Simulation summary

We ran PBE on LaAuAl3 in I4mm and found that its energy of formation is -0.67 eV/atom.
We ran MACE-MPA-0 (machine-learned potential) on tetragonal Mn-Cu-Zn compound MnCuZn₂ in P4/mmm and found that its energy of formation is -0.04 eV/atom.